## L21 LuAu₂In, r2SCAN structure
LAK results
product ρλ of resistivity and mean free path (constant mean free path): 11.0 ×10⁻¹⁶ Ω m²